DFT results

OH-terminated wz-CoO(0001), 5.7 bridge-bonded OH per nm², a model for cobalt's native oxide, reaction O-H* + Ru(tmm)(CO)3 → O-Ru(CO)3(tmm·H)* (Ru(tmm)(CO)3 = tricarbonyl(trimethylenemethane)ruthenium) at a full inhibitor layer of butylphosphonic acid (bound by BuPO3H2 → PC4H10O3* + H*; 2.8 per nm²), less one molecule per cell,, simulation cell cross-section 1.40 nm²; r²SCAN+rVV10 (remark: the reference layer relaxed to a lower form); dTS(H–C), reacting atoms: 1.22 Å; dTS(Ru–O), reacting atoms: 3.14 Å; dTS(O–H), reacting atoms: 1.55 Å; dTS(Ru–C), reacting atoms: 2.50 Å
a-Si₃N₄ with 4.3 NH₂/nm² and 4.3 NH/nm², reaction N-H* + Ru(EtCp)2 → N-Ru(EtCp)* + EtCpH (Ru(EtCp)2 = bis(ethylcyclopentadienyl)ruthenium) at a full inhibitor layer of phenol (bound by phenol → C6H5O* + H*; 1.7 per nm²), less one molecule per cell,, simulation cell cross-section 1.16 nm²; r²SCAN+rVV10 (remark: an unconfirmed saddle; one patch of a glass that a learned potential made; the slab has a lower form); dTS(H–C), reacting atoms: 1.29 Å; dTS(Ru–N), reacting atoms: 2.14 Å; dTS(N–H), reacting atoms: 1.43 Å; shortest reacting Ru–C bond distance in the transition-state structure, of 5: 2.17 Å; longest of the 5 reacting Ru–C distances at the transition state: 3.08 Å
amorphous Al₂O₃ surface with 7.2 F atoms per nm², reaction [C6H6N]H* + Ru(EtCp)2 → [C6H6N]Ru(EtCp)* + EtCpH (Ru(EtCp)2 = bis(ethylcyclopentadienyl)ruthenium) at a full inhibitor layer of aniline (bound by aniline → aniline*; 0.9 per nm²), simulation cell cross-section 1.11 nm²; r²SCAN+rVV10 (remark: an unconfirmed saddle; one patch of a glass that a learned potential made; the slab has a lower form); dTS(H–C), reacting atoms: 1.11 Å; dTS(Ru–N), reacting atoms: 3.20 Å; dTS(N–H), reacting atoms: 2.24 Å; shortest reacting Ru–C bond distance in the transition-state structure, of 5: 2.18 Å; longest of the 5 reacting Ru–C distances at the transition state: 2.42 Å
amorphous HfO₂ with 6.7 OH per 100 Å² of surface, reaction O-H* + InMe3 → O-InMe2* + CH4 (InMe3 = trimethylindium) at a full inhibitor layer of aniline (bound by aniline + OH* → C6H6N* + H2O; 4.2 per nm²), simulation cell cross-section 1.19 nm²; r²SCAN+rVV10 (remark: one patch of a glass that a learned potential made); dTS(H–C), reacting atoms: 1.46 Å; dTS(In–O), reacting atoms: 3.30 Å; dTS(O–H), reacting atoms: 1.22 Å; dTS(In–C), reacting atoms: 2.39 Å
amorphous SiO₂ with 4.1 OH per 100 Å² of surface, reaction O-H* + GaMe3 → O-GaMe2* + CH4 (GaMe3 = trimethylgallium) at a full inhibitor layer of (dimethylamino)trimethylsilane (bound by SiMe3(NMe2) + H* → SiC3H9* + C2H7N; 2.8 per nm²), less one molecule per cell,, simulation cell cross-section 1.45 nm²; r²SCAN+rVV10 (remark: one patch of a glass that a learned potential made; the slab has a lower form); dTS(H–C), reacting atoms: 1.48 Å; dTS(Ga–O), reacting atoms: 2.12 Å; dTS(O–H), reacting atoms: 1.16 Å; dTS(Ga–C), reacting atoms: 2.20 Å